Crystal & Space group & Method & Calculated height of the onset of absorption above the band gap [eV] & Birefringence at 589 nm & Refractive index at 589 nm \\
\hline
Cu$_2$BeSiTe$_4$ & I$\bar{4}$, tetragonal & an independent-particle absorption spectrum (r2SCAN, shifted to HSE06's gap) & 0.54 & 0.041 & 3.67 \\